First-principles data

compound & space group & case & method & remark & result \\
\hline
clean β-Si3N4(0001) surface & - & C atom (bonded to 2 F and C) of intact adsorbed hexafluorobutadiene, 0.67 nm⁻² coverage & HSE06 ΔSCF on r²SCAN+rVV10 geometries & its lab check passed, but had no case like this; the surface is metastable, as it has a lower form; at best metastable, as a reacted form is lower; less sure, as electrons probably drifted into a level that the hole pulls down & EB(C 1s) (adsorbate-free surface E_vac = 0, calibrated to one experimental line) 296.63 eV \\
wurtzite AlN & No. 186 & aluminum–nitrogen divacancy, total magnetic moment 1 μB for q = -1 and 0 μB for q = -2 & DFT-r2SCAN & the carrier changes its orbital on the way; such barriers missed their lab check, and real ones can be far lower & classical electron capture barrier at charge -1 from the configuration coordinate diagram 0.64 eV; Marcus barrier for electron capture in charge state -1 1.13 eV; activation barrier for capture of a hole at charge -2, Marcus model 0.38 eV \\
Ga-Zn-O in the amorphous phase (Ga:Zn at. ratio 1:5) & - & Zn atom (bonded to 3 O and 1 H; to 4 O without the defect; 1.65 Å from the defect) at an O vacancy holding one H (charge -1; as H on metal; the missing O was bonded to 4 Zn; nearest metals Zn at 1.9 Å, Zn at 2.0 Å, Zn at 2.1 Å, Zn at 2.2 Å and Zn at 3.4 Å) & LAK on r²SCAN geometries & such values missed their lab check; a learned potential made the glass; it may ionize in a larger cell; metals trap two of the electrons, and in HSE06 such forms are almost never as stable as charge +1; the sign means little, as η is near 1 & ⁶⁷Zn C_Q 14.9 MHz \\
Si-I & - & Bi on a lattice site, charge 0, spin 1/2, about Td symmetry, nucleus: Si with 4 Si at 2.36 Å, 6.8 Å from the atom with the most spin, mean of 4 alike & DFT-HSE06 & the cell is far too small for this state; the isotropic part lacks core polarization & ²⁹Si isotropic hf coupling (Axx + Ayy + Azz)/3 -6.46 MHz; ²⁹Si anisotropic hyperfine parameter b (with A∥ = a + 2b) -0.13 MHz \\
A-type La2O3 & - & complex of substitutional N on the O site and substitutional Sr on the La site, charge +3, at a 4-fold site of O, C1 but nearly Cs symmetry, local vibrational mode: the 3rd highest of 3, mostly of atoms other than the defect's N & RPBE at r²SCAN's lattice & its lab check passed, but had no case like this & ω_harm 630 cm-1 \\
Nb4N3 & No. 139 & Cr_i migration & DFT-r2SCAN & - & Bader atomic charge of chromium in the transition-state configuration 0.38 e; magnetic moment of Cr at the transition state 0.1 μ_B; defect relaxation volume in the saddle-point configuration 18.7 Å3; shortest Cr–N separation in the transition-state geometry 1.82 angstrom; shortest Cr–Nb separation in the transition-state geometry 2.08 angstrom \\
glassy Zn2SiO4 & - & reaction Zn-O + HF → Zn-F + H-O of one molecule with one Zn-O bond, mean from a sample of 3 typical bonds & PBE0-D3(BJ) on r²SCAN+rVV10 geometries & the same calculation in r2SCAN+rVV10 missed its lab check on reaction energies; a learned potential made the glass; the search is unsure in glasses with a metal; many such bonds gave no path; at some sites the attacked bond doesn't fully break & ΔrE relative to the infinitely separated molecule and glass, negative if exoergic 0.66 eV \\
ZrN & No. 225 & substitutional Ir on the Zr site & DFT-r2SCAN & not checked against measurements & dissolution energy of Ir with elemental bulk Ir and Zr as reference states 5.40 eV \\
SiHMe3 adsorbed on bare θ-TaN(0001), ending in Ta & - & coverage 1.12 per nm², reacted: split into SiC3H9 (on Ta) and H (on Ta), 1 Si-H bond opened & rev-vdW-DF2 & the same calculation in r2SCAN+rVV10 missed its lab check; the surface is metastable, as it has a lower form; other products may be lower & reactive chemisorption energy, gas-phase reference (negative = exothermic) -2.87 eV \\
HfSiO4 & I41/amd & N on O's site next to P on Si's site, charge +1, Cs symmetry, local vibrational mode: the only one & DFT-r2SCAN & its lab check passed, but had no case like this; may lie within the host's longitudinal optical band & ω_harm 1131 cm-1; harmonic frequency ω with nitrogen-15 substituted for the defect's nitrogen-14 atom 1129 cm-1 \\
the reaction H2* + F* → HF* + H* on Ru(0001) precovered with 11.8 F per nm² & - & 1.02 nm² cell & harmonic transition-state theory on RPBE//rev-vdW-DF2 & an adsorbed state may be short-lived & log10 of the site-normalized backward rate constant in s⁻¹ at unit coverages, 300 °C -5.0 \\
amorphous In-Ga-Zn-O (In:Ga:Zn = 1:1:2) & - & In atom (neighbours O at 2.15, 2.16, 2.19, 2.20, 2.33 and 2.60 Å; nearest metal Zn at 3.16 Å; 3.96 Å from the defect) at an O vacancy holding one H (charge 0; as H on metal; the missing O was bonded to 1 In, 1 Ga and 1 Zn; nearest metals In at 2.0 Å, Zn at 2.2 Å, Ga at 2.4 Å, Zn at 3.1 Å and Zn at 3.2 Å) & HSE06 on r²SCAN geometries & a learned potential made the glass; it may ionize in a larger cell; this form is never the stable one in HSE06 & Ns↑ − Ns↓ in the atom's PAW sphere 0.005 electrons; p component of the local spin magnetization in the PAW sphere 0.002 electrons; net spin of d character in the atom's projector augmented-wave sphere 0.000 electrons \\